Calculated properties

When a sheet of Cd3ZnBr8 is calculated with LDA, the directional harmonic mean hole mass ⟨1/mh*⟩⁻¹ is 0.804 m_e.
When NaCuTaNbO6 (R3) is calculated with optB86b-vdW (remark: doubtful), the directional harmonic mean hole mass ⟨1/mh*⟩⁻¹ is 3.532 m_e.